First-principles data

When orthorhombic ordered AuBr₀.₇₅Cl₀.₂₅ [No. 35] is calculated with DFT-HSE06, the calculated smallest valence-to-conduction band separation at the same k-point is 2.60 eV.